Simulation summary

Within ωB97M-V/C-PCM//B3LYP-D4, Si–N bond cleavage by aqueous NH2O⁻ in the silicon nitride cluster model Si(NH2)3-N(SiH3)2 (3 further explicit waters, etchant at 1 mol/L, associative path) (remark: this method missed its lab check) is found to have a Gibbs free energy change from the separated reactants to the product complex at 25 °C of -13.6 kJ mol⁻¹.
Within ωB97M-V/SMD//B3LYP-D4, H2O2-mediated Sc–O bond scission in the Sc2O3 model cluster ScF2(H2O)-OSc(OH)2(H2O) in water without cleavage of the etchant's O–O bond (3 further explicit waters, etchant at 1 mol/L, a path on which the metal first binds the new group) (remark: this method missed its lab check; includes the metal's uptake of water; the metal may hold too few waters; forms with a further bridge, which can be much lower, were left out) is found to have a Gibbs free energy change from the separated reactants to the product complex at 25 °C of -69.9 kJ mol⁻¹.
Within r2SCAN-D4/SMD//B3LYP-D4, the inter-triangle Si-O bond of SiF-O at a corner of prism Si6O9 (other corners H, modelling SiO2), cleaved by H3PO4 in water (3 further explicit waters, etchant at 1 mol/L, associative path) (remark: this method missed its lab check) is found to have a Gibbs free energy change from the separated reactants to the product complex at 25 °C of 16.1 kJ mol⁻¹.
Within r2SCAN-D4/SMD//B3LYP-D4, the wet-etch step in which H3PO4 in water breaks the Si-O bond of the SiO2 cluster model Si(OH)3-OSiH3 (1 further explicit water, etchant at 1 mol/L, associative path) (remark: this method missed its lab check) is found to have a Gibbs free energy change from the separated reactants to the product complex at 25 °C of 23.7 kJ mol⁻¹.
Within ωB97M-V/SMD//B3LYP-D4, the aqueous cleavage of the Sn-O bond of Sn(OH)3-OSn(OH)2CH3 (a cluster model of a tin-oxo resist) by water (3 further explicit waters, in pure water, hydrolysis) (remark: this method missed its lab check; includes the metal's uptake of water; the metal may hold too few waters; forms with a further bridge, which can be much lower, were left out) is found to have a Gibbs free energy change from the separated reactants to the product complex at 25 °C of -41.5 kJ mol⁻¹.
the reaction of the SiGe model cluster Si(OH)3-GeH3 with OH⁻ and N(CH3)4⁺ in water that breaks the Si–Ge bond (3 further explicit waters, etchant at 1 mol/L, its parts already together, associative path) was studied in ωB97M-V/C-PCM//B3LYP-D4 (remark: this method missed its lab check), where its Gibbs free energy change from the separated reactants to the product complex at 25 °C equals -109.0 kJ mol⁻¹.
Si–O bond breaking by H2O in the presence of assisting H3PO4 in aqueous solution for Si(C2H5)(OH)2–OSiH3, a cluster model of a low-k film or silane monolayer (3 further explicit waters, etchant at 1 mol/L, associative path) was studied in PBE0-D3(BJ)/SMD//B3LYP-D4 (remark: this method missed its lab check), where its Gibbs free energy change from the separated reactants to the product complex at 25 °C equals 28.9 kJ mol⁻¹.
Within PBE0-D3(BJ)/SMD//B3LYP-D4, the aqueous cleavage of the In-O bond of [In(OH)3-OSi(OH)3]⁻ (a cluster model of a silicate of In) by H2O2 (keeping its O-O bond) (3 further explicit waters, etchant at 1 mol/L, a path on which the metal first binds the new group) (remark: this method missed its lab check; includes the metal's uptake of water; the metal may hold too few waters; forms with a further bridge, which can be much lower, were left out) is found to have a Gibbs free energy change from the separated reactants to the product complex at 25 °C of 8.1 kJ mol⁻¹.
aqueous-phase Si–H scission of SiH(OH)2-H by the OH⁻ ion (3 further explicit waters, etchant at 1 mol/L, associative path) was studied in PBE0-D3(BJ)/SMD//B3LYP-D4 (remark: this method missed its lab check), where its Gibbs free energy change from the separated reactants to the product complex at 25 °C equals -93.6 kJ mol⁻¹.
SiF3-N(SiH3)2 + H2O2 (O-O intact) in aqueous solution, Si-N bond cleavage (silicon nitride cluster model) (3 further explicit waters, etchant at 1 mol/L, associative path) was studied in ωB97M-V/SMD//B3LYP-D4 (remark: this method missed its lab check), where its Gibbs free energy change from the separated reactants to the product complex at 25 °C equals 1.7 kJ mol⁻¹.
Within DLPNO-CCSD(T)/CBS//B3LYP-D4 plus ωB97M-V/SMD solvation, the aqueous cleavage of the Si-Si bond of SiH(SiH3)2-SiH3 (a cluster model of silicon) by OH⁻ (4 further explicit waters, etchant at 1 mol/L, associative path) (remark: this method missed its lab check) is found to have a Gibbs free energy change from the separated reactants to the product complex at 25 °C of -57.4 kJ mol⁻¹.
Ti–N bond scission in Ti(OH)3-NH2 (oxidized Ti nitride surface cluster) by aqueous HF in the presence of H3O⁺ (3 further explicit waters, etchant at 1 mol/L, its parts already together, a path on which the metal first binds the new group) was studied in ωB97M-V/C-PCM//B3LYP-D4 (remark: this method missed its lab check; includes the metal's uptake of water; the metal may hold too few waters), where its Gibbs free energy change from the separated reactants to the product complex at 25 °C equals -132.9 kJ mol⁻¹.